Computed values

Cu3MnO6 (P21/c, no. 14) was studied in r2SCAN+U, where its cell volume per atom equals 9.7 Å3/atom. Ba2Ge3InZn4 (P-4m2, no. 115) was studied in r2SCAN, where its cell volume per atom equals 22.4 Å3/atom.